DFT results

At the r²SCAN+rVV10 level, SrCuZnAs2 (P3m1) (no spin) shows a V/N of 21.1 Å³ per atom.
At the r2SCAN level, the (001) facet of Ca3Ni3Ga8 (Immm, No. 71) (without spin polarization) shows a surface formation energy of 0.95 J/m².
According to r2SCAN, Bi12NiO20 (I23, No. 197) (remark: the magnetic order is undecided) has a largest site-resolved magnetic moment of 1.96 μ_B, a magnetic polarization J of 0.09 T, a modulus of the electron spin polarization P(EF) of 100 % and an energy of the lowest non-ferromagnetic order relative to the ferromagnetic state of 2 meV per magnetic atom.
At the r2SCAN level, CoSb2-type iridium dinitride shows a D_calc of 13.32 g/cm^3, an energy above the lowest-energy combination of other phases of 315 meV/atom and a crystal binding energy relative to isolated atoms of 5.24 eV/atom.
At the r2SCAN level, MgRhZn2 (Fm-3m, No. 225) shows a net spin moment of 0.00 μ_B/atom.
At the r2SCAN level, URu2Pt (P4/mmm, No. 123) shows a formation energy of -0.54 eV/atom.
At the r²SCANh level, Zn7BeTi8N16 (P1, No. 1) shows a net spin moment of 0.00 μ_B/atom.
At the r²SCAN+rVV10 level, the (0001) facet of Na2CdS2 (P3m1, No. 156) shows a surface formation energy of 0.46 J/m².
At the HSE06 level, ZrP2O6F2 (P-3m1, No. 164) shows a theoretical bandgap energy of 6.01 eV.
At the vdW-DF3-opt2 level, the (20-1) facet of Nd2BC (C2/m, No. 12) shows a surface formation energy of 0.64 J/m².
According to DD-RSH-CAM, Y6WO12 (R-3, No. 148) has a theoretical band gap energy Eg from DD-RSH-CAM of 5.74 eV.
According to r2SCAN, the (01-2) facet of Be8Sn7SiAs12P4 (P1, No. 1) (remark: may be polar) has a surface formation energy of 0.91 J/m².
According to r2SCAN, CoGa4 (Im-3m, No. 229) has a V/N of 16.7 Å³ per atom.
According to linear response in LDA, Rh2Pd3 (R-3m) has a maximum Stoner factor of 0.67.
According to r2SCAN, the (110) facet of Sc4O (Cmce, No. 64) has a work function Φ of 3.36 eV.
At the r2SCAN level, Sc5MgAl3 (P63/mcm, No. 193) shows a D_calc of 2.91 g/cm^3, an energy above the lowest-energy combination of other phases of 13 meV/atom, a crystal binding energy relative to isolated atoms of 3.98 eV/atom and a total density of states (TDOS) at EF of 0.71 per eV per atom.